Relaxed structures from a DFT study of SiH3 adsorbed on Ir(111) precovered with 2.5 Me-amd per nm²

They can include metastable forms and reference structures, such as a clean host or a free molecule. Learned potentials proposed many of the starting structures, and made any amorphous part.

A slab (C16H39Ir150N8Si), relaxed in rev-vdW-DF2 with the first 100 atoms held:
214
Lattice="13.643 0 0 -6.8215 11.8152 0 0 0 30" pbc="T T F"
Ir 1.364 0.788 6
Ir 4.093 0.788 6
Ir 6.821 0.788 6
Ir 9.55 0.788 6
Ir 12.279 0.788 6
Ir 0 3.151 6
Ir 2.729 3.151 6
Ir 5.457 3.151 6
Ir 8.186 3.151 6
Ir 10.914 3.151 6
Ir -1.364 5.514 6
Ir 1.364 5.514 6
Ir 4.093 5.514 6
Ir 6.822 5.514 6
Ir 9.55 5.514 6
Ir -2.729 7.877 6
Ir 0 7.877 6
Ir 2.729 7.877 6
Ir 5.457 7.877 6
Ir 8.186 7.877 6
Ir -4.093 10.24 6
Ir -1.364 10.24 6
Ir 1.364 10.24 6
Ir 4.093 10.24 6
Ir 6.822 10.24 6
Ir 0 0 8.228
Ir 2.729 0 8.228
Ir 5.457 0 8.228
Ir 8.186 0 8.228
Ir 10.914 0 8.228
Ir -1.364 2.363 8.228
Ir 1.364 2.363 8.228
Ir 4.093 2.363 8.228
Ir 6.822 2.363 8.228
Ir 9.55 2.363 8.228
Ir -2.729 4.726 8.228
Ir 0 4.726 8.228
Ir 2.729 4.726 8.228
Ir 5.457 4.726 8.228
Ir 8.186 4.726 8.228
Ir -4.093 7.089 8.228
Ir -1.364 7.089 8.228
Ir 1.364 7.089 8.228
Ir 4.093 7.089 8.228
Ir 6.821 7.089 8.228
Ir -5.457 9.452 8.228
Ir -2.729 9.452 8.228
Ir 0 9.452 8.228
Ir 2.729 9.452 8.228
Ir 5.457 9.452 8.228
Ir 0 1.575 10.456
Ir 2.729 1.575 10.456
Ir 5.457 1.575 10.456
Ir 8.186 1.575 10.456
Ir 10.914 1.575 10.456
Ir -1.364 3.938 10.456
Ir 1.364 3.938 10.456
Ir 4.093 3.938 10.456
Ir 6.822 3.938 10.456
Ir 9.55 3.938 10.456
Ir -2.729 6.301 10.456
Ir 0 6.301 10.456
Ir 2.729 6.301 10.456
Ir 5.457 6.301 10.456
Ir 8.186 6.301 10.456
Ir -4.093 8.665 10.456
Ir -1.364 8.665 10.456
Ir 1.364 8.665 10.456
Ir 4.093 8.665 10.456
Ir 6.821 8.665 10.456
Ir -5.457 11.027 10.456
Ir -2.729 11.027 10.456
Ir 0 11.027 10.456
Ir 2.729 11.027 10.456
Ir 5.457 11.027 10.456
Ir 1.364 0.788 12.684
Ir 4.093 0.788 12.684
Ir 6.821 0.788 12.684
Ir 9.55 0.788 12.684
Ir 12.279 0.788 12.684
Ir 0 3.151 12.684
Ir 2.729 3.151 12.684
Ir 5.457 3.151 12.684
Ir 8.186 3.151 12.684
Ir 10.914 3.151 12.684
Ir -1.364 5.514 12.684
Ir 1.364 5.514 12.684
Ir 4.093 5.514 12.684
Ir 6.822 5.514 12.684
Ir 9.55 5.514 12.684
Ir -2.729 7.877 12.684
Ir 0 7.877 12.684
Ir 2.729 7.877 12.684
Ir 5.457 7.877 12.684
Ir 8.186 7.877 12.684
Ir -4.093 10.24 12.684
Ir -1.364 10.24 12.684
Ir 1.364 10.24 12.684
Ir 4.093 10.24 12.684
Ir 6.822 10.24 12.684
Ir 0.002 0.018 14.91
Ir 5.466 0.007 14.917
Ir -1.345 2.354 14.905
Ir 1.365 2.369 14.904
Ir 4.11 2.353 14.912
Ir 6.819 2.359 14.903
Ir 9.553 2.365 14.874
Ir -2.729 4.749 14.914
Ir 0.017 4.723 14.919
Ir 2.716 4.718 14.916
Ir 5.469 4.713 14.911
Ir 8.174 4.712 14.911
Ir -4.086 7.09 14.909
Ir -1.384 7.101 14.946
Ir 1.357 7.089 14.884
Ir 4.085 7.109 14.91
Ir 6.819 7.091 14.878
Ir -5.444 9.443 14.915
Ir -2.736 9.438 14.921
Ir 0 9.449 14.902
Ir 5.442 9.446 14.91
Ir 2.73 9.456 14.918
Ir -4.087 11.812 14.885
Ir 1.379 11.799 14.918
Ir 4.083 11.803 14.912
Ir 2.739 1.554 17.05
Ir 8.216 1.573 17.047
Ir -1.398 3.939 17.049
Ir 8.143 6.294 17.043
Ir 5.493 11.028 17.048
Ir 10.905 1.598 17.054
Ir 9.548 3.911 17.063
Ir 4.074 3.953 17.053
Ir 0.006 6.277 17.063
Ir 2.726 6.301 17.059
Ir 5.455 6.3 17.053
Ir 1.377 8.638 17.116
Ir 6.815 8.656 17.055
Ir -5.454 11.038 17.058
Ir -2.746 11.04 17.059
Ir 0.006 11.057 17.067
Ir -0.005 1.579 17.198
Ir 5.443 1.581 17.195
Ir 1.356 3.937 17.196
Ir 6.802 3.934 17.196
Ir -2.755 6.285 17.195
Ir -4.123 8.649 17.195
Ir 4.101 8.675 17.204
Ir 2.749 11.039 17.191
Ir -1.38 8.691 17.254
H -1.762 8.912 18.819
Si 0.157 8.596 19.094
N 0.079 1.749 19.249
N 1.325 3.732 19.248
N 6.749 3.744 19.247
N -2.899 6.402 19.25
N 2.891 10.915 19.248
N 5.532 1.743 19.251
N -4.119 8.403 19.256
N 4.027 8.864 19.258
H 4.076 0.256 19.43
H 12.245 0.284 19.432
H 9.079 1.086 19.411
H -1.392 4.969 19.444
H 7.53 5.673 19.429
H 5.311 7.223 19.423
H 2.082 5.666 19.456
H -4.826 10.354 19.466
C 0.804 2.677 19.885
C 6.225 2.692 19.889
C -3.611 7.337 19.889
C 3.395 9.857 19.896
C 9.142 0.186 20.042
C 2.047 4.729 20.033
C 7.424 4.765 20.043
C -2.228 5.37 20.038
H 0.075 7.41 20.029
C 4.852 0.725 20.052
C 13.03 0.741 20.051
C 4.637 7.809 20.065
C -4.799 9.422 20.051
H 0.189 9.758 20.064
H 3.096 4.419 20.214
H 8.443 4.444 20.331
H 10.741 4.521 20.262
H 7.792 9.143 20.26
H -6.754 11.745 20.372
H -1.278 11.739 20.374
H 1.296 11.757 20.381
H 3.88 7.112 20.473
H 9.769 0.433 20.916
H 4.357 1.162 20.936
H 12.549 1.187 20.939
H 6.853 5.03 20.95
H 5.234 8.223 20.897
H 1.549 4.941 20.993
H -1.809 5.774 20.974
H -4.275 9.626 21
C 1.068 2.515 21.368
C 6.447 2.568 21.382
C -3.871 7.181 21.373
C 3.237 9.778 21.4
H 2.072 2.878 21.619
H 8.774 7.559 21.63
H 1.009 1.462 21.664
H 6.385 1.524 21.705
H 7.44 2.945 21.655
H 9.819 6.13 21.673
H 3.184 8.736 21.734
H 2.318 10.278 21.721
H 4.085 10.255 21.922
H 0.345 3.08 21.98
H 5.703 3.146 21.956
H -3.136 7.739 21.977

A slab (C16H39Ir150N8Si), relaxed in rev-vdW-DF2 with the first 100 atoms held:
214
Lattice="13.643 0 0 -6.8215 11.8152 0 0 0 30" pbc="T T F"
Ir 1.364 0.788 6
Ir 4.093 0.788 6
Ir 6.821 0.788 6
Ir 9.55 0.788 6
Ir 12.279 0.788 6
Ir 0 3.151 6
Ir 2.729 3.151 6
Ir 5.457 3.151 6
Ir 8.186 3.151 6
Ir 10.914 3.151 6
Ir -1.364 5.514 6
Ir 1.364 5.514 6
Ir 4.093 5.514 6
Ir 6.822 5.514 6
Ir 9.55 5.514 6
Ir -2.729 7.877 6
Ir 0 7.877 6
Ir 2.729 7.877 6
Ir 5.457 7.877 6
Ir 8.186 7.877 6
Ir -4.093 10.24 6
Ir -1.364 10.24 6
Ir 1.364 10.24 6
Ir 4.093 10.24 6
Ir 6.822 10.24 6
Ir 0 0 8.228
Ir 2.729 0 8.228
Ir 5.457 0 8.228
Ir 8.186 0 8.228
Ir 10.914 0 8.228
Ir -1.364 2.363 8.228
Ir 1.364 2.363 8.228
Ir 4.093 2.363 8.228
Ir 6.822 2.363 8.228
Ir 9.55 2.363 8.228
Ir -2.729 4.726 8.228
Ir 0 4.726 8.228
Ir 2.729 4.726 8.228
Ir 5.457 4.726 8.228
Ir 8.186 4.726 8.228
Ir -4.093 7.089 8.228
Ir -1.364 7.089 8.228
Ir 1.364 7.089 8.228
Ir 4.093 7.089 8.228
Ir 6.821 7.089 8.228
Ir -5.457 9.452 8.228
Ir -2.729 9.452 8.228
Ir 0 9.452 8.228
Ir 2.729 9.452 8.228
Ir 5.457 9.452 8.228
Ir 0 1.575 10.456
Ir 2.729 1.575 10.456
Ir 5.457 1.575 10.456
Ir 8.186 1.575 10.456
Ir 10.914 1.575 10.456
Ir -1.364 3.938 10.456
Ir 1.364 3.938 10.456
Ir 4.093 3.938 10.456
Ir 6.822 3.938 10.456
Ir 9.55 3.938 10.456
Ir -2.729 6.301 10.456
Ir 0 6.301 10.456
Ir 2.729 6.301 10.456
Ir 5.457 6.301 10.456
Ir 8.186 6.301 10.456
Ir -4.093 8.665 10.456
Ir -1.364 8.665 10.456
Ir 1.364 8.665 10.456
Ir 4.093 8.665 10.456
Ir 6.821 8.665 10.456
Ir -5.457 11.027 10.456
Ir -2.729 11.027 10.456
Ir 0 11.027 10.456
Ir 2.729 11.027 10.456
Ir 5.457 11.027 10.456
Ir 1.364 0.788 12.684
Ir 4.093 0.788 12.684
Ir 6.821 0.788 12.684
Ir 9.55 0.788 12.684
Ir 12.279 0.788 12.684
Ir 0 3.151 12.684
Ir 2.729 3.151 12.684
Ir 5.457 3.151 12.684
Ir 8.186 3.151 12.684
Ir 10.914 3.151 12.684
Ir -1.364 5.514 12.684
Ir 1.364 5.514 12.684
Ir 4.093 5.514 12.684
Ir 6.822 5.514 12.684
Ir 9.55 5.514 12.684
Ir -2.729 7.877 12.684
Ir 0 7.877 12.684
Ir 2.729 7.877 12.684
Ir 5.457 7.877 12.684
Ir 8.186 7.877 12.684
Ir -4.093 10.24 12.684
Ir -1.364 10.24 12.684
Ir 1.364 10.24 12.684
Ir 4.093 10.24 12.684
Ir 6.822 10.24 12.684
Ir 0 0.018 14.906
Ir -1.346 2.353 14.907
Ir 1.362 2.363 14.903
Ir 4.096 2.361 14.879
Ir 6.823 2.378 14.905
Ir 9.549 2.383 14.909
Ir 0.016 4.722 14.913
Ir 2.715 4.719 14.918
Ir 5.473 4.719 14.916
Ir 8.189 4.726 14.907
Ir 10.894 4.721 14.914
Ir -4.085 7.112 14.917
Ir -1.365 7.097 14.897
Ir 1.361 7.089 14.888
Ir 4.087 7.108 14.915
Ir 6.82 7.091 14.88
Ir -5.444 9.447 14.906
Ir -2.72 9.45 14.934
Ir -0.001 9.447 14.91
Ir 5.44 9.446 14.907
Ir 2.728 9.455 14.915
Ir -4.078 11.806 14.91
Ir -1.375 11.791 14.921
Ir 1.374 11.799 14.92
Ir 4.075 11.806 14.907
Ir 8.171 1.55 17.049
Ir 2.753 1.583 17.046
Ir 10.915 1.583 17.045
Ir -1.387 3.957 17.047
Ir 8.166 6.33 17.049
Ir -5.486 11.043 17.046
Ir 5.478 11.039 17.045
Ir 5.454 1.579 17.059
Ir 4.09 3.932 17.06
Ir -2.736 6.279 17.067
Ir -0.008 6.276 17.059
Ir 2.737 6.296 17.062
Ir 5.462 6.303 17.057
Ir 1.376 8.636 17.114
Ir 6.812 8.663 17.053
Ir -0.003 11.055 17.079
Ir -0.007 1.585 17.193
Ir 1.36 3.937 17.201
Ir 6.817 3.94 17.203
Ir 9.539 3.927 17.193
Ir -1.388 8.618 17.24
Ir -4.128 8.686 17.196
Ir 4.096 8.674 17.206
Ir -2.754 11.047 17.203
Ir 2.744 11.041 17.193
H -1.724 8.448 18.826
Si 0.154 8.737 19.087
N 0.12 1.71 19.245
N 9.375 3.937 19.248
N 2.902 10.93 19.247
N 1.263 3.754 19.253
N 7.032 3.939 19.259
N -4.112 8.888 19.255
N 4.021 8.871 19.26
N -2.951 10.927 19.258
H 12.406 0.132 19.433
H 4.528 1.089 19.403
H 9.154 1.121 19.396
H 11.41 3.486 19.418
H 4.983 3.584 19.438
H 1.891 5.737 19.445
H 5.305 7.233 19.432
H 8.262 7.234 19.407
C 0.789 2.675 19.887
C 8.207 4.029 19.895
C -3.494 9.886 19.901
C 3.398 9.869 19.897
C 9.208 0.231 20.04
C 13.193 0.617 20.031
C 10.608 3.922 20.034
H 0.068 9.957 19.977
C 4.395 0.218 20.059
C 5.817 3.918 20.072
C 1.838 4.827 20.062
H 0.166 7.611 20.098
C 4.616 7.809 20.068
C 8.938 7.817 20.052
H -2.711 4.944 20.31
H -6.515 11.656 20.261
H 8.185 0.028 20.411
H 2.868 4.589 20.388
H -3.933 7.122 20.436
H 3.851 7.106 20.45
H 5.556 4.925 20.451
H -1.438 11.79 20.492
H 3.7 0.507 20.867
H 9.868 0.469 20.892
H 5.903 3.221 20.923
H 10.51 3.307 20.944
H 1.217 5.055 20.944
H 5.195 8.214 20.917
H 8.345 8.208 20.897
H 12.736 0.978 20.968
C 1.036 2.531 21.375
C 8.212 4.258 21.393
C -3.391 9.823 21.411
C 3.239 9.791 21.401
H 1.133 1.475 21.651
H 1.96 3.041 21.667
H 7.338 4.844 21.699
H 9.108 4.806 21.703
H 3.133 8.75 21.727
H 2.346 10.334 21.727
H -3.294 8.786 21.751
H -2.516 10.373 21.769
H 4.11 10.22 21.925
H -4.285 10.252 21.895
H 0.213 2.96 21.971
H 8.188 3.307 21.951

A slab (C16H39Ir150N8Si), relaxed in rev-vdW-DF2 with the first 100 atoms held:
214
Lattice="13.643 0 0 -6.8215 11.8152 0 0 0 30" pbc="T T F"
Ir 1.364 0.788 6
Ir 4.093 0.788 6
Ir 6.821 0.788 6
Ir 9.55 0.788 6
Ir 12.279 0.788 6
Ir 0 3.151 6
Ir 2.729 3.151 6
Ir 5.457 3.151 6
Ir 8.186 3.151 6
Ir 10.914 3.151 6
Ir -1.364 5.514 6
Ir 1.364 5.514 6
Ir 4.093 5.514 6
Ir 6.822 5.514 6
Ir 9.55 5.514 6
Ir -2.729 7.877 6
Ir 0 7.877 6
Ir 2.729 7.877 6
Ir 5.457 7.877 6
Ir 8.186 7.877 6
Ir -4.093 10.24 6
Ir -1.364 10.24 6
Ir 1.364 10.24 6
Ir 4.093 10.24 6
Ir 6.822 10.24 6
Ir 0 0 8.228
Ir 2.729 0 8.228
Ir 5.457 0 8.228
Ir 8.186 0 8.228
Ir 10.914 0 8.228
Ir -1.364 2.363 8.228
Ir 1.364 2.363 8.228
Ir 4.093 2.363 8.228
Ir 6.822 2.363 8.228
Ir 9.55 2.363 8.228
Ir -2.729 4.726 8.228
Ir 0 4.726 8.228
Ir 2.729 4.726 8.228
Ir 5.457 4.726 8.228
Ir 8.186 4.726 8.228
Ir -4.093 7.089 8.228
Ir -1.364 7.089 8.228
Ir 1.364 7.089 8.228
Ir 4.093 7.089 8.228
Ir 6.821 7.089 8.228
Ir -5.457 9.452 8.228
Ir -2.729 9.452 8.228
Ir 0 9.452 8.228
Ir 2.729 9.452 8.228
Ir 5.457 9.452 8.228
Ir 0 1.575 10.456
Ir 2.729 1.575 10.456
Ir 5.457 1.575 10.456
Ir 8.186 1.575 10.456
Ir 10.914 1.575 10.456
Ir -1.364 3.938 10.456
Ir 1.364 3.938 10.456
Ir 4.093 3.938 10.456
Ir 6.822 3.938 10.456
Ir 9.55 3.938 10.456
Ir -2.729 6.301 10.456
Ir 0 6.301 10.456
Ir 2.729 6.301 10.456
Ir 5.457 6.301 10.456
Ir 8.186 6.301 10.456
Ir -4.093 8.665 10.456
Ir -1.364 8.665 10.456
Ir 1.364 8.665 10.456
Ir 4.093 8.665 10.456
Ir 6.821 8.665 10.456
Ir -5.457 11.027 10.456
Ir -2.729 11.027 10.456
Ir 0 11.027 10.456
Ir 2.729 11.027 10.456
Ir 5.457 11.027 10.456
Ir 1.364 0.788 12.684
Ir 4.093 0.788 12.684
Ir 6.821 0.788 12.684
Ir 9.55 0.788 12.684
Ir 12.279 0.788 12.684
Ir 0 3.151 12.684
Ir 2.729 3.151 12.684
Ir 5.457 3.151 12.684
Ir 8.186 3.151 12.684
Ir 10.914 3.151 12.684
Ir -1.364 5.514 12.684
Ir 1.364 5.514 12.684
Ir 4.093 5.514 12.684
Ir 6.822 5.514 12.684
Ir 9.55 5.514 12.684
Ir -2.729 7.877 12.684
Ir 0 7.877 12.684
Ir 2.729 7.877 12.684
Ir 5.457 7.877 12.684
Ir 8.186 7.877 12.684
Ir -4.093 10.24 12.684
Ir -1.364 10.24 12.684
Ir 1.364 10.24 12.684
Ir 4.093 10.24 12.684
Ir 6.822 10.24 12.684
Ir 5.45 0.02 14.911
Ir 8.187 0.004 14.877
Ir 1.348 2.35 14.915
Ir -1.349 2.356 14.908
Ir 4.088 2.366 14.91
Ir 6.805 2.355 14.909
Ir 9.548 2.386 14.908
Ir 0.001 4.747 14.905
Ir 2.741 4.718 14.91
Ir 5.442 4.718 14.906
Ir 8.182 4.729 14.909
Ir 10.893 4.724 14.916
Ir -1.355 7.083 14.909
Ir 1.359 7.09 14.91
Ir 4.095 7.093 14.876
Ir 6.839 7.086 14.913
Ir 9.527 7.08 14.912
Ir 0.014 9.443 14.916
Ir 2.717 9.444 14.916
Ir -5.451 9.452 14.916
Ir -2.736 9.452 14.885
Ir 5.465 9.476 14.925
Ir -6.816 11.81 14.934
Ir -4.096 11.809 14.895
Ir 4.109 11.803 14.911
Ir 10.88 1.578 17.043
Ir -1.357 3.942 17.042
Ir 6.816 3.932 17.038
Ir 2.721 1.585 17.051
Ir 8.19 1.562 17.062
Ir 1.36 3.951 17.052
Ir -2.723 6.327 17.052
Ir 2.751 6.306 17.054
Ir 5.439 6.318 17.055
Ir 4.093 8.645 17.065
Ir -1.381 8.691 17.051
Ir 6.793 8.651 17.069
Ir -2.696 11.041 17.065
Ir 0.008 11.037 17.054
Ir 2.713 11.045 17.057
Ir -0.024 1.59 17.194
Ir 5.458 1.591 17.2
Ir 9.56 3.935 17.182
Ir 4.097 3.952 17.194
Ir -0.011 6.314 17.187
Ir 8.184 6.281 17.2
Ir -4.062 8.635 17.159
Ir 1.349 8.666 17.206
Ir 5.439 11.035 17.203
Ir -5.428 11.057 17.219
H -5.471 11.395 18.819
Si -4.438 9.861 19.095
N 9.468 4.056 19.236
N 8.092 5.948 19.244
N -0.041 6.514 19.238
N -0.141 1.453 19.261
N 5.358 1.783 19.253
N 4.159 3.796 19.252
N 1.157 8.527 19.264
N 5.529 11.225 19.263
H 6.804 0.296 19.438
H 11.025 2.677 19.438
H 0.895 3.263 19.365
H -1.023 4.678 19.397
H 3.468 5.763 19.429
H 4.494 9.413 19.429
H 2.305 10.265 19.427
H 7.011 7.719 19.456
C 12.963 0.41 19.908
C 4.678 2.741 19.893
C 8.648 4.903 19.868
C 0.45 7.578 19.887
H -3.364 10.558 19.899
C 0.618 2.434 20.035
C 10.165 3.039 20.021
C 3.538 4.855 20.047
C -0.897 5.598 19.987
C 7.184 6.791 20.015
C 6.026 0.761 20.058
H -1.909 6.023 20.138
H 6.197 6.306 20.147
C 1.684 9.627 20.071
C 5.048 10.108 20.074
H 9.518 2.162 20.22
H -5.377 9.413 20.188
H 1.559 1.999 20.424
H 2.508 4.594 20.357
H -1.495 11.779 20.371
H 5.889 9.548 20.521
H 0.877 10.261 20.48
H 6.515 1.194 20.948
H 0.034 2.858 20.869
H 4.133 5.101 20.943
H 2.312 9.258 20.899
H 4.376 10.443 20.882
H 10.543 3.444 20.976
H -0.463 5.326 20.963
H 7.602 7.058 21
C 8.302 4.652 21.321
C 13.055 0.318 21.416
C 4.474 2.611 21.389
C 0.148 7.701 21.366
H 7.247 4.889 21.506
H -0.93 7.571 21.539
H 8.462 3.603 21.59
H 4.397 1.556 21.676
H 3.554 3.114 21.705
H 6.682 11.172 21.709
H 0.435 8.672 21.772
H 12.052 0.36 21.87
H 0.015 1.114 21.853
H 0.67 6.922 21.944
H 5.31 3.053 21.957
H 8.905 5.276 22.002

A slab (C16H39Ir150N8Si), relaxed in rev-vdW-DF2 with the first 100 atoms held:
214
Lattice="13.643 0 0 -6.8215 11.8152 0 0 0 30" pbc="T T F"
Ir 1.364 0.788 6
Ir 4.093 0.788 6
Ir 6.821 0.788 6
Ir 9.55 0.788 6
Ir 12.279 0.788 6
Ir 0 3.151 6
Ir 2.729 3.151 6
Ir 5.457 3.151 6
Ir 8.186 3.151 6
Ir 10.914 3.151 6
Ir -1.364 5.514 6
Ir 1.364 5.514 6
Ir 4.093 5.514 6
Ir 6.822 5.514 6
Ir 9.55 5.514 6
Ir -2.729 7.877 6
Ir 0 7.877 6
Ir 2.729 7.877 6
Ir 5.457 7.877 6
Ir 8.186 7.877 6
Ir -4.093 10.24 6
Ir -1.364 10.24 6
Ir 1.364 10.24 6
Ir 4.093 10.24 6
Ir 6.822 10.24 6
Ir 0 0 8.228
Ir 2.729 0 8.228
Ir 5.457 0 8.228
Ir 8.186 0 8.228
Ir 10.914 0 8.228
Ir -1.364 2.363 8.228
Ir 1.364 2.363 8.228
Ir 4.093 2.363 8.228
Ir 6.822 2.363 8.228
Ir 9.55 2.363 8.228
Ir -2.729 4.726 8.228
Ir 0 4.726 8.228
Ir 2.729 4.726 8.228
Ir 5.457 4.726 8.228
Ir 8.186 4.726 8.228
Ir -4.093 7.089 8.228
Ir -1.364 7.089 8.228
Ir 1.364 7.089 8.228
Ir 4.093 7.089 8.228
Ir 6.821 7.089 8.228
Ir -5.457 9.452 8.228
Ir -2.729 9.452 8.228
Ir 0 9.452 8.228
Ir 2.729 9.452 8.228
Ir 5.457 9.452 8.228
Ir 0 1.575 10.456
Ir 2.729 1.575 10.456
Ir 5.457 1.575 10.456
Ir 8.186 1.575 10.456
Ir 10.914 1.575 10.456
Ir -1.364 3.938 10.456
Ir 1.364 3.938 10.456
Ir 4.093 3.938 10.456
Ir 6.822 3.938 10.456
Ir 9.55 3.938 10.456
Ir -2.729 6.301 10.456
Ir 0 6.301 10.456
Ir 2.729 6.301 10.456
Ir 5.457 6.301 10.456
Ir 8.186 6.301 10.456
Ir -4.093 8.665 10.456
Ir -1.364 8.665 10.456
Ir 1.364 8.665 10.456
Ir 4.093 8.665 10.456
Ir 6.821 8.665 10.456
Ir -5.457 11.027 10.456
Ir -2.729 11.027 10.456
Ir 0 11.027 10.456
Ir 2.729 11.027 10.456
Ir 5.457 11.027 10.456
Ir 1.364 0.788 12.684
Ir 4.093 0.788 12.684
Ir 6.821 0.788 12.684
Ir 9.55 0.788 12.684
Ir 12.279 0.788 12.684
Ir 0 3.151 12.684
Ir 2.729 3.151 12.684
Ir 5.457 3.151 12.684
Ir 8.186 3.151 12.684
Ir 10.914 3.151 12.684
Ir -1.364 5.514 12.684
Ir 1.364 5.514 12.684
Ir 4.093 5.514 12.684
Ir 6.822 5.514 12.684
Ir 9.55 5.514 12.684
Ir -2.729 7.877 12.684
Ir 0 7.877 12.684
Ir 2.729 7.877 12.684
Ir 5.457 7.877 12.684
Ir 8.186 7.877 12.684
Ir -4.093 10.24 12.684
Ir -1.364 10.24 12.684
Ir 1.364 10.24 12.684
Ir 4.093 10.24 12.684
Ir 6.822 10.24 12.684
Ir -0.003 0.019 14.906
Ir 9.533 2.35 14.909
Ir 1.344 2.354 14.908
Ir 4.094 2.381 14.907
Ir 6.833 2.352 14.909
Ir 12.275 2.362 14.904
Ir -2.715 4.715 14.915
Ir -0.018 4.723 14.909
Ir 2.743 4.718 14.912
Ir 5.453 4.726 14.911
Ir 8.189 4.727 14.88
Ir -4.091 7.112 14.918
Ir -1.362 7.097 14.902
Ir 1.361 7.095 14.882
Ir 4.105 7.081 14.91
Ir 6.809 7.077 14.917
Ir -5.443 9.44 14.909
Ir 0.002 9.447 14.908
Ir -2.722 9.45 14.936
Ir 2.724 9.477 14.911
Ir 5.453 9.453 14.882
Ir -4.077 11.806 14.91
Ir -1.379 11.796 14.921
Ir 1.356 11.811 14.914
Ir 4.075 11.807 14.914
Ir 2.727 1.577 17.043
Ir 10.912 1.581 17.042
Ir 1.373 3.958 17.047
Ir 2.702 6.314 17.049
Ir -5.495 11.032 17.045
Ir 5.452 1.582 17.055
Ir 6.844 3.939 17.055
Ir 9.537 3.948 17.064
Ir -2.751 6.279 17.058
Ir 0.012 6.275 17.061
Ir 8.181 6.279 17.065
Ir 1.407 8.65 17.141
Ir 4.095 8.668 17.053
Ir 6.805 8.678 17.057
Ir -0.024 11.04 17.064
Ir 5.463 11.013 17.061
Ir 0.002 1.579 17.187
Ir 8.187 1.582 17.194
Ir -1.361 3.935 17.191
Ir 4.081 3.949 17.193
Ir 5.443 6.3 17.204
Ir -1.378 8.621 17.221
Ir -4.118 8.675 17.2
Ir -2.753 11.041 17.197
Ir 2.739 11.047 17.196
H -1.679 8.467 18.824
Si 0.167 8.64 19.096
N -0.12 1.705 19.24
N -1.291 3.731 19.245
N 4.036 4.162 19.243
N 8.26 1.434 19.252
N 5.258 6.162 19.265
N -4.027 8.865 19.264
N -2.872 10.907 19.259
N 2.682 11.263 19.251
H 1.281 0.168 19.441
H 4.852 0.973 19.375
H 2.968 2.371 19.396
H 7.476 3.369 19.403
H 8.578 7.057 19.434
H 6.399 7.907 19.417
H 4.119 9.763 19.412
H -1.926 5.705 19.458
C 8.827 0.407 19.895
C -0.821 2.651 19.877
C 4.546 5.219 19.89
C -3.402 9.863 19.907
C 4.611 0.134 20.045
C 0.471 0.626 20.029
C 3.142 3.281 19.989
C -1.941 4.77 20.038
H 0.1 9.836 20.021
C 7.65 2.497 20.051
H 2.152 3.753 20.149
C 5.791 7.263 20.067
H 0.144 7.48 20.064
C 9.168 7.732 20.07
C 3.387 10.27 20.055
H 10.641 4.526 20.239
H 6.559 11.641 20.246
H 2.7 9.494 20.448
H 6.67 2.195 20.465
H -3.619 7.149 20.459
H 4.988 7.89 20.492
H -1.259 11.586 20.474
H 3.963 0.521 20.851
H 8.309 2.818 20.876
H 6.435 6.894 20.884
H 8.541 8.05 20.919
H 3.933 10.731 20.896
H 0.903 0.997 20.975
H 3.566 2.983 20.962
H -1.414 4.956 20.989
C 8.7 0.324 21.401
C -1.118 2.476 21.352
C 4.257 5.338 21.372
C -3.285 9.769 21.413
H 3.171 5.295 21.544
H 12.47 1.413 21.612
H 11.563 2.935 21.608
H 7.776 0.8 21.744
H -2.921 8.774 21.705
H 1.862 11.096 21.734
H 4.626 6.271 21.8
H -2.594 10.507 21.824
H 9.543 0.828 21.905
H 4.711 4.505 21.931
H -4.267 9.911 21.894
H -0.346 2.939 21.989
